compound & symmetry & case & method & surface energy [J/m²] \\
\hline
BaGaSn & P63/mmc & (10-13) surface & r²SCAN+rVV10 & 0.75 \\
B2Ir & C2/m, monoclinic & (20-1) facet & r²SCAN+rVV10 & 1.64 \\
AcPt2Si2 & I4/mmm, tetragonal & (001) facet & r²SCAN & 1.33 \\
Hg2Pt & P4/mmm, tetragonal & (111) facet & GGA-PBE & 0.55 \\
B2 AlIr & Pm-3m, cubic & (210) facet & r²SCAN+rVV10 & 2.70 \\
MgN2W & P63/mmc, hexagonal & (10-10) facet & r²SCAN & 2.75 \\
SbTeTh & P4/nmm, tetragonal & (001) facet & r²SCAN+rVV10 & 0.52 \\
CSc2Sn MAX phase & - & (11-20) facet & r²SCAN & 1.54 \\